Simulation summary

Q: What does r2SCAN+rVV10 give for the (102) surface of HgBeSe2 (I-42d)?
A: The ionization potential is 5.94 eV.